Simulation summary

formula  case  functional  remark  TS energy vs. isolated DB⁰ + H2(g) + h⁺ at the Ge VBM [eV]
Ge dangling bond with three Ge back-bonds in the near-interface region of Ge(001) covered by HfO2  0.7 Å into the Ge from interface 2, the lower (001) face of Ge against HfO2, total charge +1, reaction: Ge-H + H on an anion → bare Ge + H2  HISS  one path at one site in one model; the H2 is bound to the site; a doubtful saddle; no saddle lies above both ends; not checked against measurements  0.06